Calculated properties

Task: estimate the DFT-LDA result for Ge substituting for Sb in AgSbTe2 (I41/amd) (1 in 8).
Answer: energy of substitution 0.14 eV

Task: estimate the optB88-vdW result for orthorhombic AgAuBr3Cl3Cs2 (Fmm2, no. 42).
Answer: formation energy -1.46 eV atom⁻¹

Task: estimate the HSE06 hybrid DFT result for orthorhombic Co2Sc2Zn (Immm, no. 71).
Answer: calculated bandgap energy 0.00 eV

Q: What does DFT (PBEsol) give for the (100) surface plane of monoclinic AlN5Sc2Y2 (C2/m, no. 12) (14.1 Å thin film)?
A: The electron work function is 2.96 eV.

Task: estimate the PET-OMat-S (machine-learned potential) result for the (11-20) surface plane of trigonal CCrGaTa (P-3m1, no. 164) (7.5 Å thin film).
Answer: E_surf 2.32 J/m²

Q: What does r2SCAN+SOC give for a neutral Ag antisite on the Al site (Ag_{Al}) (next to 3 Ag and 9 Al) in monoclinic Ag3Al5 (P2/m, no. 10) (supercell size: 32 atoms)?
A: The density of states within about 0.4 eV of the Fermi energy is 0.295 states/eV per atom.

Task: estimate the r2SCAN meta-GGA result for CaYPt2 (Amm2).
Answer: mean atomic volume 22.4 Å³ per atom

Q: What does r2SCAN meta-GGA give for the (010) surface plane of orthorhombic Co6Ga5Ge (Cmmm, no. 65) (12.1 Å thin film)?
A: The net spin moment is 0.30 μB per atom.

Q: What does PET-OMAD-S (machine-learned potential) give for Y3Rh (Pnma)?
A: The mean atomic volume is 25.9 Å³ per atom.

Task: estimate the DFT (PBEsol) result for substitutional Pb on the Nb site (Pb_{Nb}) (7-fold site) in tetragonal Nb5Se4 (I4/m, no. 87) (1/15 substitution).
Answer: density of states within about 0.4 eV of the Fermi energy 0.534 states/eV per atom

Task: estimate the r2SCAN meta-GGA result for monoclinic titanium disilicide (TiSi2) (C2/c, no. 15).
Answer: unit cell dimension a 3.528 Å, b lattice parameter 13.53 Å and c-axis length 3.565 Å

Q: What does HSE06 hybrid DFT give for substitutional Ga on the Al site (Ga_{Al}) in hexagonal AlC2MoTi2 (P63mc, no. 186) (1/8 substitution)?
A: The density of states within about 0.4 eV of the Fermi energy is 0.258 states/eV per atom.